Simulation summary

crystal, symmetry, case, method, result
HfAg₈, I4/mmm, -, r2SCAN-L, average DOS within approximately ±0.2 eV of the Fermi level 0.565 states/eV per atom
Hf₂Mn₃Ga, R3̄m, at 5 GPa, PBEsol, average DOS within approximately ±0.2 eV of the Fermi level 0.929 states/eV per atom
NbSnS₂Se₂, P3̄m1, +0.5% biaxial strain in the (0001) plane, r2SCAN+D3(BJ), average DOS within approximately ±0.2 eV of the Fermi level 0.364 states/eV per atom; total energy per atom referenced to zero strain 0.536 meV atom⁻¹; average of the two in-plane principal stresses (tension taken as positive) 0.829 GPa
LuNb₂Al₄, I4/mmm, -, optB88-vdW, average DOS within approximately ±0.2 eV of the Fermi level 0.492 states/eV per atom